Within HSEsol, Zn3CdSe4 in P-4m2, no. 115 is found to have a volume of 23.6 Å³ per atom.

Ni2PdCu3Fe6 in P4/mmm, no. 123 (ε_biax = -2.25% in the (001) plane) was studied in PBEsol, where its volume equals 11.3 Å³ per atom.